Crystal, Space group, System, Method, Result
Al3InSb4, Cm, "(010) surface, thickness t = 8.9 Å", HSE06 hybrid DFT, mean distance to the nearest neighbour 2.677 Å; distance between the film's outermost nuclei 7.464 Å; shortest distance between two atoms 2.640 Å
Sb4S3Se3, Pmc21, -, r²SCAN+D3(BJ), lattice constant a 3.907 Å; lattice constant b 11.33 Å; lattice constant c 11.61 Å; density 5.299 g/cm³; mean distance to the nearest neighbour 2.583 Å; mean spacing of the layers 5.803 Å